the bands' velocities (r2SCAN, with PBEsol's spin-orbit correction) predicts that CdPd5Sb (P4/mmm) has a Drude plasma energy at the r2SCAN level, with any correction for the spin-orbit interaction of 5.05 eV. the bands' velocities (r2SCAN, with PBEsol's spin-orbit correction) gives AlTa2C MAX phase (P63/mmc) a Drude plasma energy at the r2SCAN level, with any correction for the spin-orbit interaction of 4.85 eV. the bands' velocities (r2SCAN, with PBEsol's spin-orbit correction) predicts that Sc5GeTe5 (C2/m) has a Drude plasma energy at the r2SCAN level, with any correction for the spin-orbit interaction of 2.51 eV. the bands' velocities (r2SCAN, with PBEsol's spin-orbit correction) predicts that Cr3Ta2Si (P63/mmc) has a Drude plasma energy at the r2SCAN level, with any correction for the spin-orbit interaction of 2.49 eV. the bands' velocities (r2SCAN, with PBEsol's spin-orbit correction) gives Cu3SI2 (Imm2) a Drude plasma energy at the r2SCAN level, with any correction for the spin-orbit interaction of 2.46 eV. the bands' velocities (r2SCAN, with PBEsol's spin-orbit correction) gives GaZrHf2N (Cmcm) a Drude plasma energy at the r2SCAN level, with any correction for the spin-orbit interaction of 4.05 eV. the bands' velocities (r2SCAN, with PBEsol's spin-orbit correction) predicts that IrBaSi (P4/nmm) has a Drude plasma energy at the r2SCAN level, with any correction for the spin-orbit interaction of 2.54 eV. the bands' velocities (r2SCAN, with PBEsol's spin-orbit correction) predicts that Hf2CBi (P63/mmc) (spin-orbit: if heavy) has a Drude plasma energy at the r2SCAN level, with any correction for the spin-orbit interaction of 5.30 eV. the bands' velocities (r2SCAN, with PBEsol's spin-orbit correction) predicts that Sn6CuY2 (Cmmm) has a Drude plasma energy at the r2SCAN level, with any correction for the spin-orbit interaction of 4.23 eV. the bands' velocities (r2SCAN, with PBEsol's spin-orbit correction) gives Al2CoHf6 (P-62m) a Drude plasma energy at the r2SCAN level, with any correction for the spin-orbit interaction of 3.46 eV. the bands' velocities (r2SCAN, with PBEsol's spin-orbit correction) predicts that Mo3Ta4 (C2/m) has a Drude plasma energy at the r2SCAN level, with any correction for the spin-orbit interaction of 6.00 eV. the bands' velocities (r2SCAN, with PBEsol's spin-orbit correction) gives Sc3BiTe2 (Immm) a Drude plasma energy at the r2SCAN level, with any correction for the spin-orbit interaction of 4.08 eV. the bands' velocities (r2SCAN, with PBEsol's spin-orbit correction) predicts that HfTa3Ga2 (Fmm2) has a Drude plasma energy at the r2SCAN level, with any correction for the spin-orbit interaction of 3.57 eV. the bands' velocities (r2SCAN, with PBEsol's spin-orbit correction) predicts that Sc4GeTe3 (I4/mmm) has a Drude plasma energy at the r2SCAN level, with any correction for the spin-orbit interaction of 3.57 eV. the bands' velocities (r2SCAN, with PBEsol's spin-orbit correction) predicts that α-tungsten disilicide has a Drude plasma energy at the r2SCAN level, with any correction for the spin-orbit interaction of 2.65 eV. the bands' velocities (r2SCAN, with PBEsol's spin-orbit correction) gives NaTaB4 (P6/mmm) a Drude plasma energy at the r2SCAN level, with any correction for the spin-orbit interaction of 2.92 eV. the bands' velocities (r2SCAN, with PBEsol's spin-orbit correction) gives ZrHf2Sb (P42/mmc) (spin-orbit: if heavy) a Drude plasma energy at the r2SCAN level, with any correction for the spin-orbit interaction of 4.16 eV. the bands' velocities (r2SCAN, with PBEsol's spin-orbit correction) predicts that AuSr2 (Pnnm) has a Drude plasma energy at the r2SCAN level, with any correction for the spin-orbit interaction of 2.94 eV. the bands' velocities (r2SCAN, with PBEsol's spin-orbit correction) gives Zn4OsSc5 (P4/mmm) a Drude plasma energy at the r2SCAN level, with any correction for the spin-orbit interaction of 4.32 eV. the bands' velocities (r2SCAN, with PBEsol's spin-orbit correction) gives Sn4Rh6Ac (P-6m2) a Drude plasma energy at the r2SCAN level, with any correction for the spin-orbit interaction of 3.21 eV. the bands' velocities (r2SCAN, with PBEsol's spin-orbit correction) gives Ir3MoHf4 (I4/mmm) a Drude plasma energy at the r2SCAN level, with any correction for the spin-orbit interaction of 4.27 eV. the bands' velocities (r2SCAN, with PBEsol's spin-orbit correction) predicts that Sn3InSc2 (I41/amd) has a Drude plasma energy at the r2SCAN level, with any correction for the spin-orbit interaction of 4.28 eV. the bands' velocities (r2SCAN, with PBEsol's spin-orbit correction) predicts that hafnium indium carbide MAX phase has a Drude plasma energy at the r2SCAN level, with any correction for the spin-orbit interaction of 4.11 eV. the bands' velocities (r2SCAN, with PBEsol's spin-orbit correction) predicts that Be2Pt3Na (P4/mmm) (spin-orbit: if heavy) has a Drude plasma energy at the r2SCAN level, with any correction for the spin-orbit interaction of 6.34 eV.